Calculated properties

## lanthanum replacing hafnium paired with a vacancy of oxygen at the 180-degree domain wall on (100) in polar orthorhombic (Pca21) HfO₂, tetragonal mode flipped across the wall, polar layers aligned, charge state +1, fractional positions (0, 0, 0) and (-0.25, -0.25, 0.25) in the non-polar parent cell, O site of coordination 3, 1 defect per 51 Å² of wall
r2SCAN+rVV10 results
shortest bond length of La at its most favorable position at the domain wall: 2.24 Å
q_Bader(La) at the most stable domain-wall site: 2.12 e
distance from La to its nearest bonded neighbour in the preferred domain: 2.26 Å
Bader partial charge of the lanthanum atom in its preferred domain: 2.11 e